| Formula | Symmetry | Case | Theory | Change in volume [%] |
|---|---|---|---|---|
| CdSnSe₂ | P-6m2 | at 3 GPa | r2SCAN+rVV10 | -11.67 |
| Te₂MoO₉ | P4/mmm | at 2.5 GPa | PBE | -1.435 |
| Na₅PF₂ | P4/mmm | at 6 GPa | r2SCAN+D3(BJ) | -18.67 |
| GaBN₂ | P-62m | at 1 GPa | r2SCAN+rVV10 | -2.406 |
| GaAlP₂ | P3m1 | at 10 GPa | LDA | -8.780 |
| TaWSe2Te2 | P-6m2 | at 4 GPa | rev-vdW-DF2 | -7.449 |
| SrSc₂SnO₆ | R32 | at 4 GPa | PBE | -3.266 |
| ZrPCl | P-4m2 | at 2 GPa | PBEsol | -2.196 |
| Li2BiNbO6 | P4/m | at 8 GPa | r2SCAN | -4.943 |
| TaNbCo6 | P4/mmm | at 8 GPa | PBE | -3.030 |
| In₄Se₃S | R3m | at 4 GPa | PBE+D3(BJ) | -9.440 |
| CuCdGaO3 | P3m1 | at 4 GPa | r2SCAN | -2.623 |
| NiSi3P4 | I-42m | at 4 GPa | PBE | -3.485 |
| AuSbO₂ | R-3m | at 2.5 GPa | PBEsol | -2.331 |
| TaNb5N6 | R32 | at 3 GPa | PBE | -0.927 |
| Li₂OsFeN₆ | R-3 | at 16 GPa | PBE | -9.523 |
| Ca₃WO₆ | R-3 | at 8 GPa | PBEsol | -5.813 |
| CdZnS₂ | P-4m2 | at 4.5 GPa | PBEsol | -5.546 |
| ScInN₂ | P4/mmm | at 3 GPa | PBE | -1.616 |
| Ba₃Sn₂Te₇ | I4/mmm | at 2 GPa | PBEsol | -5.334 |
| GeSi₂C₂ | R3m | at 6 GPa | rev-vdW-DF2 | -6.393 |
| GeSi₂N₄ | R3m | at 16 GPa | r2SCAN | -4.776 |
| Li2MnV3O8 | R3m | at 2 GPa | PBE | -1.484 |
| GaBAsSb | R3m | at 5 GPa | LDA | -6.208 |
| Cd3HgZn2Te6 | P3m1 | at 3 GPa | PBE | -6.639 |
| MnGeO₃ ilmenite | - | at 20 GPa | r2SCAN | -8.476 |
| PbSnSTe | P4/mmm | at 3 GPa | r2SCAN | -5.397 |
| MoSn₄S₁₀ | P-3m1 | at 2 GPa | rVV10 | -4.852 |
| BaCaTi2O6 | P4/mmm | at 8 GPa | r2SCAN | -3.880 |
| rhombohedral BaTiO₃ | - | at 3 GPa | PBE | -2.856 |
| TiVMoN₃ | P3m1 | at 6 GPa | PBEsol | -1.716 |
| Ni₂Cu₃Al₃ | P4mm | at 5 GPa | PBEsol | -3.124 |